Rb3VO4 (rubidium orthovanadate) [No. 62] by HSE06 -> theoretical lowest direct bandgap 5.52 eV, theoretical fundamental gap including spin–orbit effects 5.50 eV
Li2CaZrF8 [No. 2] by HSE06 -> theoretical lowest direct bandgap 7.54 eV, D_calc 3.11 g/cm^3, formation energy ΔE_cp relative to the most competing phases 104 meV atom⁻¹
PbIn15O24 [No. 3] by HSE06 -> theoretical lowest direct bandgap 1.17 eV, D_calc 7.26 g/cm^3, formation energy ΔE_cp relative to the most competing phases 20 meV atom⁻¹
BaNbSbO6 [No. 149] by HSE06 -> theoretical lowest direct bandgap 4.12 eV, theoretical fundamental gap including spin–orbit effects 4.11 eV